formula  space group  case  method  result
intermetallic LaCuSn  P63/mmc  (10-12) facet  r2SCAN meta-GGA  adsorption energy of the undissociated CH4 molecule with the r²SCAN meta-GGA -0.23 eV; CH4 dissociated-state energy with the fragments next to each other (r2SCAN meta-GGA) -0.31 eV
thorium iridium germanide ThIrGe2  Cmcm  (131) facet  r2SCAN meta-GGA  adsorption energy of the undissociated CH4 molecule with the r²SCAN meta-GGA -0.25 eV
intermetallic ScCuSn  F-43m  (100) facet  r2SCAN meta-GGA  adsorption energy of the undissociated CH4 molecule with the r²SCAN meta-GGA -0.12 eV
intermetallic ThIr  Cmcm  (010) facet  r2SCAN meta-GGA  adsorption energy of the undissociated CH4 molecule with the r²SCAN meta-GGA -0.09 eV
intermetallic YPd  Cmcm  (010) facet  r2SCAN meta-GGA  adsorption energy of the undissociated CH4 molecule with the r²SCAN meta-GGA -0.13 eV